Simulation summary

Q: What does r²SCAN+rVV10 give for Th<sub>2</sub>AsTe<sub>2</sub> (P-3m1)?
A: The rigidity modulus is 16 GPa and the Young's modulus of elasticity is 41 GPa.

Task: estimate the r²SCAN result for YThMn4Ge4 (P4/mmm).
Answer: average vacancy-set energy 1.27 eV